First-principles data

We ran r²SCAN shifted to the HSE06 gap on SrP2O6 in P-1 and found that its photon energy at which the direct absorption coefficient reaches 1 μm⁻¹ is 7.82 eV, its calculated offset of the absorption onset above the band gap is 0.61 eV, its photon energy at which the direct absorption coefficient reaches 10 μm⁻¹ is 9.11 eV, its α at 589 nm (direct transitions only) is 0.00 per μm and its ideal solar cell efficiency η (thickness L = 0.5 μm, direct absorption) is 0.0 %.

We ran r²SCAN+rVV10 shifted to the HSE06 gap on C16H20N10O4S2Zn in P-1 and found that its photon energy at which the direct absorption coefficient reaches 1 μm⁻¹ is 3.67 eV, its calculated offset of the absorption onset above the band gap is 0.00 eV, its photon energy at which the direct absorption coefficient reaches 10 μm⁻¹ is 3.70 eV, its α at 589 nm (direct transitions only) is 0.00 per μm and its ideal solar cell efficiency η (thickness L = 0.5 μm, direct absorption) is 0.7 %.

When Sn2CeCsBr8 in P-1 is calculated with r²SCAN+U shifted to the HSE06 gap, the photon energy at which the direct absorption coefficient reaches 1 μm⁻¹ is 4.46 eV, the calculated offset of the absorption onset above the band gap is 0.75 eV, the photon energy at which the direct absorption coefficient reaches 10 μm⁻¹ is 5.26 eV, the α at 589 nm (direct transitions only) is 0.00 per μm and the ideal solar cell efficiency η (thickness L = 0.5 μm, direct absorption) is 0.0 %.

When CuNa2KF6 in P21/c is calculated with r²SCAN shifted to the HSE06 gap, the photon energy at which the direct absorption coefficient reaches 1 μm⁻¹ is 4.41 eV, the calculated offset of the absorption onset above the band gap is 0.23 eV, the photon energy at which the direct absorption coefficient reaches 10 μm⁻¹ is 4.48 eV, the α at 589 nm (direct transitions only) is 0.00 per μm and the ideal solar cell efficiency η (thickness L = 0.5 μm, direct absorption) is 0.0 %.

When Tl2U3O14Te2 in P-1 is calculated with r²SCAN shifted to the HSE06 gap + SOC, the photon energy at which the direct absorption coefficient reaches 1 μm⁻¹ is 3.59 eV, the calculated offset of the absorption onset above the band gap is 0.13 eV, the photon energy at which the direct absorption coefficient reaches 10 μm⁻¹ is 4.15 eV, the α at 589 nm (direct transitions only) is 0.00 per μm and the ideal solar cell efficiency η (thickness L = 0.5 μm, direct absorption) is 0.9 %.

When KPb2Br5 in I4/mcm is calculated with r²SCAN+rVV10 shifted to the HSE06 gap, the photon energy at which the direct absorption coefficient reaches 1 μm⁻¹ is 4.06 eV, the calculated offset of the absorption onset above the band gap is 0.28 eV, the photon energy at which the direct absorption coefficient reaches 10 μm⁻¹ is 4.24 eV, the α at 589 nm (direct transitions only) is 0.00 per μm and the ideal solar cell efficiency η (thickness L = 0.5 μm, direct absorption) is 0.0 %.

We ran r²SCAN+rVV10 shifted to the HSE06 gap on H6Si2O in P212121 and found that its photon energy at which the direct absorption coefficient reaches 1 μm⁻¹ is 6.80 eV, its calculated offset of the absorption onset above the band gap is 0.17 eV, its photon energy at which the direct absorption coefficient reaches 10 μm⁻¹ is 7.46 eV, its α at 589 nm (direct transitions only) is 0.00 per μm and its ideal solar cell efficiency η (thickness L = 0.5 μm, direct absorption) is 0.0 %.

We ran r²SCAN+U shifted to the HSE06 gap on NiZnO2 in R-3m and found that its photon energy at which the direct absorption coefficient reaches 1 μm⁻¹ is 4.45 eV, its calculated offset of the absorption onset above the band gap is 1.13 eV, its photon energy at which the direct absorption coefficient reaches 10 μm⁻¹ is 4.93 eV, its α at 589 nm (direct transitions only) is 0.00 per μm and its ideal solar cell efficiency η (thickness L = 0.5 μm, direct absorption) is 0.0 %.

When ZnAgLi2F6 in P1 is calculated with r²SCAN shifted to the HSE06 gap, the photon energy at which the direct absorption coefficient reaches 1 μm⁻¹ is 2.96 eV, the calculated offset of the absorption onset above the band gap is 0.06 eV, the photon energy at which the direct absorption coefficient reaches 10 μm⁻¹ is 3.10 eV, the α at 589 nm (direct transitions only) is 0.00 per μm and the ideal solar cell efficiency η (thickness L = 0.5 μm, direct absorption) is 4.3 %.

When C12H22N4O10 in P-1 is calculated with r²SCAN+rVV10 shifted to the HSE06 gap, the photon energy at which the direct absorption coefficient reaches 1 μm⁻¹ is 6.21 eV, the calculated offset of the absorption onset above the band gap is 0.25 eV, the photon energy at which the direct absorption coefficient reaches 10 μm⁻¹ is 6.50 eV, the α at 589 nm (direct transitions only) is 0.00 per μm and the ideal solar cell efficiency η (thickness L = 0.5 μm, direct absorption) is 0.0 %.

When K2Rb3CsI6 in C2/m is calculated with r²SCAN+rVV10 shifted to the HSE06 gap, the photon energy at which the direct absorption coefficient reaches 1 μm⁻¹ is 4.94 eV, the calculated offset of the absorption onset above the band gap is 0.02 eV, the photon energy at which the direct absorption coefficient reaches 10 μm⁻¹ is 5.70 eV, the α at 589 nm (direct transitions only) is 0.00 per μm and the ideal solar cell efficiency η (thickness L = 0.5 μm, direct absorption) is 0.0 %.

When InBr3 in C2/m is calculated with r²SCAN+rVV10 shifted to the HSE06 gap, the photon energy at which the direct absorption coefficient reaches 1 μm⁻¹ is 3.86 eV, the calculated offset of the absorption onset above the band gap is 0.18 eV, the photon energy at which the direct absorption coefficient reaches 10 μm⁻¹ is 4.27 eV, the α at 589 nm (direct transitions only) is 0.00 per μm and the ideal solar cell efficiency η (thickness L = 0.5 μm, direct absorption) is 0.2 %.

When NbCoSrO5 in C2/c is calculated with r²SCAN+U shifted to the HSE06 gap, the photon energy at which the direct absorption coefficient reaches 1 μm⁻¹ is 2.92 eV, the calculated offset of the absorption onset above the band gap is 0.10 eV, the photon energy at which the direct absorption coefficient reaches 10 μm⁻¹ is 3.55 eV, the α at 589 nm (direct transitions only) is 0.00 per μm and the ideal solar cell efficiency η (thickness L = 0.5 μm, direct absorption) is 4.8 %.

We ran r²SCAN shifted to the HSE06 gap on ThV2O7·2H2O in P-1 and found that its photon energy at which the direct absorption coefficient reaches 1 μm⁻¹ is 4.78 eV, its calculated offset of the absorption onset above the band gap is 0.02 eV, its photon energy at which the direct absorption coefficient reaches 10 μm⁻¹ is 5.01 eV, its α at 589 nm (direct transitions only) is 0.00 per μm and its ideal solar cell efficiency η (thickness L = 0.5 μm, direct absorption) is 0.0 %.

When IrSc3O6 in R-3 is calculated with r²SCAN shifted to the HSE06 gap, the photon energy at which the direct absorption coefficient reaches 1 μm⁻¹ is 4.02 eV, the calculated offset of the absorption onset above the band gap is 0.15 eV, the photon energy at which the direct absorption coefficient reaches 10 μm⁻¹ is 4.22 eV, the α at 589 nm (direct transitions only) is 0.00 per μm and the ideal solar cell efficiency η (thickness L = 0.5 μm, direct absorption) is 0.0 %.

When TaLiNa2Se4 in P-42m is calculated with r²SCAN+rVV10 shifted to the HSE06 gap, the photon energy at which the direct absorption coefficient reaches 1 μm⁻¹ is 3.69 eV, the calculated offset of the absorption onset above the band gap is 0.20 eV, the photon energy at which the direct absorption coefficient reaches 10 μm⁻¹ is 3.71 eV, the α at 589 nm (direct transitions only) is 0.00 per μm and the ideal solar cell efficiency η (thickness L = 0.5 μm, direct absorption) is 0.6 %.